{"formula": "Sc3RuPt2", "sg": "P4/mmm, No. 123", "case": "v_Pt⁰, 24-atom cell, from the pure elements", "xc": "r2SCAN", "remark": "doubtful", "formation energy [eV]": 2.80}
{"formula": "GaAl4N5", "sg": "Cm, No. 8", "case": "v_Al⁰ (site 3 of 4), 50-atom cell", "xc": "r2SCAN", "theoretical widest gap near the Fermi level [eV]": 2.433, "theoretical gap between filled and empty levels [eV]": 0.955}
{"formula": "Hf3ZrS7Se", "sg": "Pm, No. 6", "case": "v_S⁰ (site 4 of 7), 24-atom cell", "xc": "MS1", "remark": "doubtful: the moment doesn't fit the electron count, so bands are partly filled on this k-mesh", "net spin moment of the cell [μB]": 1.691, "largest spin moment on one atom [μB]": 0.250}
{"formula": "K2SrZn2S4", "sg": "C2/m", "case": "(010) surface, 4.0 Å film", "xc": "HSE06", "theoretical band gap [eV]": 3.43}
{"formula": "GeO", "case": "As substituting for O in a sheet, 6.25% As", "xc": "MGGAC", "theoretical widest gap near the Fermi level [eV]": 2.369, "theoretical gap between filled and empty levels [eV]": 0.000}
{"formula": "Rb4AuBr3", "sg": "Cmmm, No. 65", "case": "Br_i⁰, 32-atom cell, from the pure elements", "xc": "r2SCAN", "formation energy [eV]": -1.56}
{"formula": "MgZn2S3", "sg": "Cmc21", "case": "(100) surface, 17.4 Å film", "xc": "r2SCAN", "surface energy [J/m²]": 0.49}
{"formula": "MnRhP (0 0 1) surface", "sg": "Pnma, No. 62", "case": "10.5 Å film", "xc": "HSE06", "density of states within about 0.2 eV of the Fermi level [states/eV per atom]": 0.272, "spin polarisation near the Fermi level [%]": 3.76, "largest spin moment on one atom [μB]": 4.064}
{"formula": "AgInSe2", "sg": "R-3m, No. 166", "experiment": "AgInSe2 (I-42d): formation enthalpy -241.8 kJ/mol", "xc": "OFR2", "remark": "doubtful: it includes the strain energy of another functional's geometry", "formation energy [eV per atom]": -0.41}
{"formula": "Li2MgCl4", "sg": "Cmmm, No. 65", "xc": "r2SCAN", "lattice constant a [Å]": 7.238, "lattice constant b [Å]": 10.29, "lattice constant c [Å]": 3.615}
{"formula": "Be2Zn3SSe4", "sg": "I-4m2, No. 119", "case": "Zn_S⁰, 50-atom cell", "xc": "DD-r2SCANH", "theoretical gap between filled and empty levels [eV]": 1.696, "net spin moment of the cell [μB]": 2, "largest spin moment on one atom [μB]": 0.221}
{"formula": "Y3TaO7", "sg": "Cmcm, No. 63", "case": "Mo_Ta, 1 in 4", "xc": "HLE16", "net spin moment of the cell [μB]": 0.999, "largest spin moment on one atom [μB]": 1.012}